Calculated properties

Calculations on ZnMgSe (Zn content 75%)/Ge (substrate: Ge(110)) with HSE06+SOC yield an E_v(first layer) - E_v(second layer) of -1.714 eV, a calculated band gap E_g of the first layer of 2.550 eV and a calculated band gap E_g of the second layer of 0.716 eV.